Simulation summary

With MACE-MPA-0 (machine-learned potential), we obtain for Ba4O12TaZr3 (Im-3m) a GH of 86.10 GPa, an E_Hill of 216.8 GPa, a C11 of 283.8 GPa, a C12 of 83.14 GPa and a C44 of 77.73 GPa.
With PET-MAD-S 1.6 (machine-learned potential), we obtain for SbTe3Tl3 (R3m) a GH of 5.10 GPa, an E_Hill of 13.80 GPa, a C11 of 20.36 GPa, a C12 of 12.27 GPa, a C13 of 11.54 GPa and a C33 of 31.17 GPa.
Calculations on zinc-blende SiGe (F-43m) with r2SCAN yield a GH of 64.32 GPa, an E_Hill of 154.1 GPa, a ΔE relative to Pmm2 of 2.83 meV per atom, a Hill-averaged Poisson ratio of 0.198 and a theoretical Vickers hardness (Hv, empirical model) of 9.712 GPa.
Calculations on Li2BiAsF12 (P-1) with PBE yield a GH of 11.30 GPa and an E_Hill of 26.18 GPa.